Simulation summary

compound, space group, case, method, remark, result
Hf2PdNi3Al2, P-4m2, "Mn-on-Ni substitution (Mn(Ni)) (site 2 of 3), 1 in 12", r2SCAN+rVV10, -, average DOS within approximately ±0.4 eV of the Fermi level 0.602 states/eV per atom
Sc2IrPd3Si4, P-4m2, "neutral Si-on-Pd antisite (5-fold site), 40-atom cell", r2SCAN, -, average DOS within approximately ±0.4 eV of the Fermi level 0.375 states/eV per atom
Pt3Ni5Ge3Si5, Cm, -, r2SCAN+rVV10, -, average DOS within approximately ±0.4 eV of the Fermi level 0.302 states/eV per atom
CaYB2O6, R-3, -, r2SCAN, -, average DOS within approximately ±0.4 eV of the Fermi level 0.512 states/eV per atom
Sr5Ag2In, Fmmm, -, PBEsol, -, average DOS within approximately ±0.4 eV of the Fermi level 0.806 states/eV per atom
SrRhZnIn, R3m, "neutral In-on-Zn antisite, 32-atom cell", r2SCAN, "doubtful: the average over energy may be far from the value at the Fermi level itself, and can even change the other way", average DOS within approximately ±0.4 eV of the Fermi level 0.521 states/eV per atom
ZrTa2NbN4, P-6m2, "neutral interstitial H atom (H(i)), 32-atom cell", AM05, -, average DOS within approximately ±0.4 eV of the Fermi level 0.246 states/eV per atom
Ca2PdAl3, P63/mmc, -, r2SCAN, -, average DOS within approximately ±0.4 eV of the Fermi level 0.379 states/eV per atom
Ni6InSn, P-6m2, "neutral In-on-Ni antisite (site 1 of 2), 24-atom cell", LDA, -, average DOS within approximately ±0.4 eV of the Fermi level 0.763 states/eV per atom
Ti2ZnSb3, P-4m2, "In-on-Zn substitution (In(Zn)), 1 in 4", HSE06, -, average DOS within approximately ±0.4 eV of the Fermi level 0.464 states/eV per atom
Mn4FeGe3, P-31m, "neutral Fe-on-Ge antisite (Fe(Ge)), 32-atom cell", HSE06, -, average DOS within approximately ±0.4 eV of the Fermi level 0.294 states/eV per atom; DOS spin polarization near E_F -21.96 %; net μ_spin per cell 69.69 Bohr magnetons; highest spin magnetic moment among all atomic sites 3.944 Bohr magnetons
Ta2RuPt, I4/mmm, "Fe substituting for Ru, 1 in 8", r2SCAN, -, average DOS within approximately ±0.4 eV of the Fermi level 0.702 states/eV per atom
Mg14YSn, Amm2, "neutral Mg vacancy (site 4 of 7), 32-atom cell", PBEsol, -, average DOS within approximately ±0.4 eV of the Fermi level 0.459 states/eV per atom
TiAl2, Cmmm, "Ru-on-Al substitution (Ru(Al)) (site 1 of 3), 6.25% Ru", r2SCAN+SOC, -, average DOS within approximately ±0.4 eV of the Fermi level 0.527 states/eV per atom
Hf2Zr2Al2C5, Cm, "Fe substituting for Al (4-fold site), 1 in 6", mTASK, -, average DOS within approximately ±0.4 eV of the Fermi level 0.293 states/eV per atom
Fe7Co, Pmmm, -, PBEsol, -, average DOS within approximately ±0.4 eV of the Fermi level 0.866 states/eV per atom; DOS spin polarization near E_F 23.66 %; highest spin magnetic moment among all atomic sites 2.528 Bohr magnetons